DFT results

r2SCAN meta-GGA gives Au4 Ti1 [Immm, No. 71] a g(E_F) of 0.44 per eV per atom.
r2SCAN meta-GGA gives Zr6FeP2 [P-62m] a g(E_F) of 0.67 per eV per atom.
r2SCAN meta-GGA gives Pd2CuAg [R3m] a g(E_F) of 0.48 per eV per atom.
r2SCAN meta-GGA gives Fe7 Ge6 Ti4 [Im-3m, No. 229] a g(E_F) of 0.53 per eV per atom.
r2SCAN meta-GGA predicts that MnPdRhSe4 [Cm] has a g(E_F) of 0.31 per eV per atom.
r2SCAN meta-GGA predicts that Ba3 Rh1 Zn3 [C2/m, No. 12] has a g(E_F) of 0.56 per eV per atom.
r2SCAN meta-GGA predicts that Al1 Hf1 Ir1 Rh1 [F-43m, No. 216] has a g(E_F) of 0.65 per eV per atom.
r2SCAN meta-GGA predicts that La1 Ni5 P3 [Cmcm, No. 63] has a g(E_F) of 0.64 per eV per atom.
r2SCAN meta-GGA predicts that Mn2 V9 [C2/m, No. 12] has a g(E_F) of 1.04 per eV per atom.
r2SCAN meta-GGA predicts that Ag2 Ba3 Pd7 [R-3m, No. 166] has a g(E_F) of 0.20 per eV per atom.
r2SCAN meta-GGA gives N1 Ti1 Zr2 [Immm, No. 71] a g(E_F) of 0.60 per eV per atom.
r2SCAN meta-GGA gives Ca1 Cu3 Se3 [R-3, No. 148] a g(E_F) of 0.58 per eV per atom.
r2SCAN meta-GGA gives Fe4 Ta1 Ti5 [P4/mmm, No. 123] a g(E_F) of 0.38 per eV per atom.
r2SCAN meta-GGA predicts that Ba4Au5Ge3 [Cm] has a g(E_F) of 0.30 per eV per atom.
r2SCAN meta-GGA gives Au3 F9 Pd1 [Cc, No. 9] a g(E_F) of 0.072 per eV per atom.
r2SCAN meta-GGA predicts that Mg1 Rh2 V1 [P4/mmm, No. 123] has a g(E_F) of 0.58 per eV per atom.